Relaxed structures from a DFT study of the etch step *Hf + *OH + HI(g) → *Hf-I + H2O(g) (HI turning OH into H2O) on hydroxylated monoclinic HfO2(001), with 7.6 bridging OH per nm²

They can include metastable forms and reference structures, such as a clean host or a free molecule. Learned potentials proposed many of the starting structures, and made any amorphous part.

A slab (H15Hf32IO71), relaxed in r2SCAN+rVV10 with the first 36 atoms held:
119
Lattice="10.179 0 0 0 10.3684 0 0 0 27.5" pbc="T T F"
H 3.292 1.962 6
H 8.381 1.962 6.001
H 3.289 7.146 6
H 8.379 7.145 6
O 3.831 1.323 6.473
O 8.92 1.323 6.473
O 3.829 6.508 6.472
O 8.919 6.507 6.472
H 0.565 0.193 6.641
H 5.654 0.192 6.641
H 0.564 5.377 6.64
H 5.653 5.374 6.643
O 4.339 3.886 6.775
O 9.429 3.885 6.775
O 4.34 9.069 6.774
O 9.429 9.069 6.774
O 1.188 0.791 7.1
O 6.277 0.791 7.099
O 1.187 5.975 7.099
O 6.276 5.973 7.1
Hf 2.993 4.966 7.691
Hf 8.083 4.966 7.691
Hf 2.994 10.15 7.691
Hf 8.083 10.15 7.691
Hf 5.069 2.405 7.925
Hf 10.159 2.406 7.924
Hf 5.069 7.59 7.924
Hf 10.158 7.59 7.924
O 1.733 3.438 8.218
O 6.823 3.437 8.218
O 1.733 8.621 8.218
O 6.823 8.621 8.218
O 3.591 1.225 9.029
O 8.681 1.225 9.029
O 3.591 6.409 9.028
O 8.681 6.409 9.028
O 4.034 3.885 9.31
O 9.125 3.887 9.309
O 4.038 9.072 9.309
O 9.119 9.072 9.329
O 0.811 1.646 9.842
O 5.904 1.646 9.835
O 0.816 6.83 9.831
O 5.903 6.832 9.835
Hf 2.464 2.769 10.202
Hf 7.554 2.77 10.2
Hf 2.46 7.961 10.197
Hf 7.546 7.958 10.211
Hf 4.7 5.398 10.65
Hf 9.789 5.404 10.649
Hf 4.708 0.215 10.655
Hf 9.787 0.221 10.665
O 1.299 4.26 10.94
O 6.392 4.262 10.937
O 1.301 9.453 10.94
O 6.402 9.454 10.952
O 3.138 1.327 11.602
O 8.221 1.332 11.597
O 3.131 6.515 11.59
O 8.223 6.517 11.594
O 3.623 3.838 11.876
O 8.714 3.844 11.871
O 3.626 9.026 11.863
O 8.71 9.037 11.937
O 0.363 0.903 12.549
O 5.458 0.893 12.538
O 0.357 6.08 12.525
O 5.451 6.081 12.524
Hf 2.054 4.941 12.814
Hf 7.145 4.95 12.813
Hf 2.057 10.128 12.823
Hf 7.149 10.137 12.853
Hf 4.279 7.58 13.241
Hf 4.284 2.388 13.272
Hf 9.382 2.415 13.265
Hf 9.386 7.568 13.288
O 0.87 3.509 13.625
O 5.952 3.501 13.61
O 0.886 8.652 13.582
O 5.977 8.659 13.6
O 2.706 1.27 14.18
O 7.834 1.281 14.163
O 2.719 6.451 14.154
O 7.796 6.466 14.163
O 3.176 3.933 14.443
O 8.264 3.963 14.434
O 3.203 9.12 14.421
O 8.26 9.12 14.608
O 5.01 1.739 15.245
O 4.989 6.932 15.229
O 10.108 6.914 15.244
O 10.071 1.823 15.293
Hf 6.763 2.768 15.527
Hf 1.704 7.924 15.509
Hf 6.711 7.902 15.526
Hf 1.693 2.771 15.563
Hf 3.75 0.21 15.796
Hf 8.899 0.276 15.827
Hf 3.747 5.384 15.79
Hf 8.835 5.405 15.8
O 0.619 9.658 16.097
O 0.484 4.403 16.348
O 5.567 4.395 16.328
O 5.62 9.576 16.331
O 2.465 1.342 16.734
O 7.436 1.282 16.677
O 2.42 6.479 16.709
O 7.434 6.467 16.68
H 6.233 10.247 16.713
H 1.095 5.006 16.818
H 6.189 4.996 16.789
H 1.11 10.074 16.827
O 8.003 3.843 16.979
O 2.92 3.871 17.012
O 2.926 9.024 16.981
H 3.432 3.212 17.487
H 8.489 3.235 17.54
H 3.396 8.408 17.548
I 8.476 9.074 18.245
